First-principles data

When the (100) face of tetragonal BaIrRhP2 (I-4m2) (t_film = 3.9 Å) is calculated with DFT (PBEsol), the mean density of states in a window of roughly ±0.2 eV centred on E_F is 1.034 states/eV per atom.